Computed values

V3Re5 (space group Cmmm) was studied in PBE, where its formation energy equals -0.21 eV per atom.
Fe2Co4AlSi (space group P4/mmm) was studied in PBE, where its largest atomic moment equals 2.82 μB, its magnetisation equals 1.37 T, its size of the spin polarisation at Fermi level equals 23 % and its lead of parallel spins over the best other order equals 91 meV per magnetic atom. When Co2FeAl0.5Si0.5 (alloy, Heusler, Fm-3m) is measured, the saturation moment per atom is 1.38 μB (epitaxial film, SQUID magnetometry).
Cd2Mn5Fe2S10 (space group P-1) was studied in r2SCAN+rVV10, where its formation energy equals -0.78 eV per atom.
Within r2SCAN+rVV10, CsRuCl3 (space group Pm-3m) is found to have a volume of 24.1 Å³ per atom.
KCaO6(O2) (space group I-4c2) (compare: mixture) was studied in PBEsol against the same mixture, where its energy in PBEsol above the mixture of its competing phases equals 68 meV per atom.
Within r2SCAN, Fe9N8 (space group R3m) is found to have a largest atomic moment of 3.18 μB and a magnetisation of 0.13 T.
PdSeO4 (space group C2/c) was studied in r2SCAN, where its volume equals 15.3 Å³ per atom.
GaTaF6 (space group R-3) was studied in r2SCAN+U, where its magnetic moment equals 0.00 μB per atom.